First-principles data

With PET-MAD, by classical dynamics, we obtain for B2BeO4 [Pc, #7] (element: Be, temperature: 1200, vacancies: 2) (remark: an upper limit) a log10 of the Be tracer diffusion coefficient (or its upper bound) at 1200 K with 2% Be vacancies, from MD with a universal interatomic potential of -7.37 cm²/s.